Calculated properties

Within r²SCAN, Ba3YInSb4 in Pnma is found to have an E_f of -1.10 eV per atom.
HoOBr in P4/nmm, No. 129 was studied in DD-r²SCANH (remark: 4f levels left out), where its energy by which the lowest direct gap exceeds the band gap with the DD-r2SCANH functional equals 0.00 eV.
Al10Si15O44 in P1 was studied in HSE, where its calculated band gap equals 4.99 eV.
Within r²SCAN+rVV10, Y₂VTe₅ in C2/m, No. 12 is found to have a ρ of 6.35 g/cm^3, a formation energy ΔE_cp relative to the most competing phases of 41 meV per atom and a cohesive energy of 4.48 eV per atom.